Simulation summary

- AlBiCl6 in No. 14: r2SCAN+rVV10 m*_h (18° off [101]) 17 m_0, m*_h (3° off [10−1]) 22 m_0, b-axis hole mass m_h,b 29 m_0
- (NS2)(AsF6) (dithionitronium hexafluoroarsenate) in No. 12: r2SCAN+rVV10 b-axis hole mass m_h,b 1.9 m_0, m_h at 3° to the (100) plane normal 2.2 m_0